Computed values

## LuMgAuS3 (R3m)
HSEsol results
static relative permittivity: 9

## Ti4Ta2O13 (C2/c)
r2SCANh results
static relative permittivity: 186

## Na2Zn4W4SiO16F6 (P-1)
r2SCANh results
static relative permittivity: 13

## MnZrF<sub>6</sub> (R-3, rhombohedral)
PBEsol+U results
remark: relaxed again into space group Fm-3m, with a volume 22% larger than its try's
static relative permittivity: 7

## β-As<sub>2</sub>Te<sub>3</sub>
HSE06+D3 results
static relative permittivity: 419

## TiGeWO<sub>6</sub> (Cmmm, orthorhombic)
r2SCAN, with HSE06's ε∞ results
static relative permittivity: 30

## CuTiF<sub>6</sub> (P2/c, monoclinic)
r2SCAN+U+rVV10, with HSE06's ε∞ results
static relative permittivity: 11

## Pb<sub>4</sub>La<sub>4</sub>Ti<sub>7</sub>O<sub>24</sub> (P1, triclinic)
r2SCANh results
static relative permittivity: 158